Simulation summary

We ran r2SCAN meta-GGA on Ba₃O₂Te in Immm and found that its net magnetic moment is 0.00 μB/atom.